Simulation summary

r2SCAN+rVV10 predicts that Y8As3Te4Se [#166] has an average Y Bader charge of 1.71 e, an average As Bader charge of -2.07 e, an average Te Bader charge of -1.45 e and an average Se Bader charge of -1.66 e. r²SCAN predicts that Hf6Zn5In [Immm] has an E_f of -0.20 eV atom⁻¹. r2SCAN+rVV10 predicts that Sn3AsSe2 [#139] has an imaginary part of the interband dielectric function at 0.5 eV of 37, an imaginary part of the interband dielectric function at 0.75 eV of 33, an imaginary part of the interband dielectric function at 1 eV of 27, an imaginary part of the interband dielectric function at 1.25 eV of 30, an imaginary part of the interband dielectric function at 1.5 eV of 28 and an imaginary part of the interband dielectric function at 2 eV of 45. r²SCAN gives PuSi2 [I41/amd] an average Pu Bader charge of 1.22 e and an average Si Bader charge of -0.61 e. r²SCAN predicts that BaNi3 [P63/mmc] has a wavelength at the reflectance minimum of 480 nm and a dip reflectivity R_dip of 47 %. r²SCAN predicts that Ti2CS [#194] has a wavelength at the reflectance minimum of 440 nm and a dip reflectivity R_dip of 33 %. r²SCAN gives Pt3Rh [#65] an imaginary part of the interband dielectric function at 3 eV of 12 and an imaginary part of the interband dielectric function at 5 eV of 4.3. r²SCAN predicts that RbPaVO5 [C2/c] has a m_e* (DOS) of 2.2 m_e, a N_C (300 K) of 8.1e+19 per cm³, an energy distance to the next-lowest conduction band with the same spin orientation of 0.12 eV, an absolute energy difference between the majority- and minority-spin conduction band edges of 0.50 eV, a m_h of 7.1 m_e and a density-of-states mass m_d* for holes of 6.6 m_e. r2SCAN+rVV10 gives Ba2SbTe5 [#107] an average volume per atom of 37.6 Å³/atom. r²SCAN gives Al7Ag2Gd3 [#166] a reflectance at 450 nm of 56 %, a reflectance at 550 nm of 56 %, a reflectance at 633 nm of 56 % and a reflectance at 650 nm of 56 %. r2SCAN+rVV10 predicts that BSeF [#156] has a d_NN(B–F) of 1.34 Å and a d_NN(B–Se) of 2.10 Å. r²SCAN predicts that Al3Au2CuHf3 [#189] has an imaginary part of the interband dielectric function at 3 eV of 16 and an imaginary part of the interband dielectric function at 5 eV of 11. r²SCAN gives VLa3CaO8 [#63] a V quadrupolar coupling constant C_Q (absolute value) of 3.58 MHz and a highest V NQR frequency of 0.754 MHz. r²SCAN predicts that Ag2CdZnF8 [P-1] has an electron effective mass m* along a direction tilted 23° from the reciprocal axis b* of 3.0 m_e, an effective mass of electrons at an angle of 11° to [10−1] of 6.1 m_e and an effective mass of electrons at an angle of 21° to [111] of 16 m_e. r2SCAN shifted to the HSE06 gap gives T1-phase sodium niobate a direct optical absorption onset E_onset at 1 μm⁻¹ of 3.71 eV, a computed onset–gap separation (E_onset − E_gap) of 0.57 eV, a direct optical absorption onset E_onset at 10 μm⁻¹ of 3.97 eV, a 589 nm absorption coefficient due to k-conserving transitions of 0.00 per μm and a limiting efficiency of a 0.5-micrometre-thick solar cell based on the direct absorption spectrum of 0.7 %. r²SCAN predicts that FeGeSi30 [#1] has a stiffness matrix element C45 of 4.2 GPa, a stiffness matrix element C46 of 5.2 GPa and a stiffness matrix element C56 of -4.7 GPa. r²SCAN gives CNTSe [#5] a logarithmic volume derivative of the magnetic moment of 0.71 and a bulk modulus (K) of 63.4 GPa. r²SCAN predicts that ZrHfGeC [#187] (remark: metallic, and in good metals electrons carry most of the heat) has an electronic thermal conductivity LσT at room temperature (Wiedemann–Franz) of 21 W/(m·K), a B/G of 1.61, a longitudinal acoustic velocity of 5.66 km s⁻¹, a shear wave velocity of 3.30 km s⁻¹, an average speed of sound of 3.66 km s⁻¹, a characteristic Debye temperature Θ of 430 K and a theoretical minimum κ_L of 1.1 W/(m·K). r²SCAN gives Au5Cu4Mn [#123] a resistivity–mean free path product along the worst axis of 9.72 ×10⁻¹⁶ Ω m² and a current spin polarization of 19 %. r²SCAN gives W5V6Ge [#71] an imaginary part of the interband dielectric function at 0.5 eV of 79, an imaginary part of the interband dielectric function at 0.75 eV of 67, an imaginary part of the interband dielectric function at 1 eV of 60, an imaginary part of the interband dielectric function at 1.25 eV of 48, an imaginary part of the interband dielectric function at 1.5 eV of 37 and an imaginary part of the interband dielectric function at 2 eV of 26. r²SCAN predicts that Ga3KCs2F12 [#166] has a n(Ga 4p) per atom summed over filled states of 0.6, a band center ε_4p − E_VBM of occupied Ga states of -3.02 eV, a n(F 2p) per atom summed over filled states of 5.7 and a band center ε_2p − E_VBM of occupied F states of -1.31 eV. r²SCAN predicts that Pd3NbHf4 [#123] has a L* (CIELAB colour) of 80, an a* (CIELAB colour) of -1, a CIE b* of 14 and a metric chroma C*_ab of 14. r²SCAN predicts that Ga3Zn4Sr2Si [#115] has a crystallographic density D_x of 5.63 g/cm^3. r²SCAN gives CoMn4V5 [#123] a μ_0M_s of 0.095 T and a spin polarization of the density of states at the Fermi level of 9 %. r2SCAN+U gives MoAcO4 [#88] an E_f of -2.85 eV atom⁻¹. r²SCAN gives InLaBa3O6 [#167] an electron band mass of 0.77 m_e. r2SCAN+rVV10 shifted to the HSE06 gap predicts that AcLiCs2Cl6 [#225] has a refractive index n (λ → ∞) of 1.70, a high-frequency dielectric constant ε_∞ of 2.88, an index of refraction n for 589 nm light of 1.72, an Abbe number V_d of 45, a direct optical absorption onset E_onset at 1 μm⁻¹ of 6.86 eV and a computed onset–gap separation (E_onset − E_gap) of 0.23 eV. r2SCAN+rVV10 predicts that Y6As2Te3S [C2/m] has a L* (CIELAB colour) of 57, an a* (CIELAB colour) of 2, a CIE b* of 1 and a metric chroma C*_ab of 3. r²SCAN predicts that InGd3O6 [#36] has an average Gd Bader charge of 2.15 e, an average In Bader charge of 1.77 e and an average O Bader charge of -1.37 e. r²SCAN predicts that AlAgSc2 [#225] has a density of states at the Fermi energy of 0.58 per eV per atom. r²SCAN gives CaAu2In [Fm-3m] (remark: metallic, and in good metals electrons carry most of the heat) a B/G of 3.82, a longitudinal acoustic velocity of 3.02 km s⁻¹, a shear wave velocity of 1.33 km s⁻¹, an average speed of sound of 1.50 km s⁻¹, a characteristic Debye temperature Θ of 161 K and a theoretical minimum κ_L of 0.41 W/(m·K). r²SCAN gives Al3ZnCa3Ge2 [#189] an average Ca Bader charge of 1.33 e, an average Zn Bader charge of -1.25 e, an average Al Bader charge of 0.45 e and an average Ge Bader charge of -2.04 e.